Q: What does DD-PBE0 on HSE06 geometries give for interstitial Ge in diamond cubic Si (Fd-3m) (charge +1, spin 1/2, about C3v symmetry, nucleus: Si with 4 Si at 2.38 to 2.40 Å and 1 Ge at 2.71 Å, 2.71 Å from the atom with the most spin) (remark: this charge is never the stable one; probably depends on the cell's size)?
A: The net spin within the atom's Voronoi cell is 0.021 electrons.

Q: What does PBE0-D3(BJ)//ωB97X-D3(BJ) give for the gas-phase dissociative ionization e⁻ + BMe2(OtBu) → BMe2 + OtBu⁺ (rearranged) + 2 e⁻ (remark: not checked against measurements)?
A: The 0 K thermochemical limit for the reaction is 11.45 eV.